Calculated properties

DD-RSH-CAM predicts that a zirconium atom occupying an aluminum lattice site in ordered Ga0.5Al0.5Sb [P-4m2, #115] (an ordered alloy) has a d_min(Zr–Sb), q = +1 of 2.78 Å, a zirconium displacement from the lattice site in the +1 charge state of 0.05 Å, a d_min(Zr–Sb), q = 0 of 2.81 Å and a zirconium displacement from the lattice site in the 0 charge state of 0.05 Å.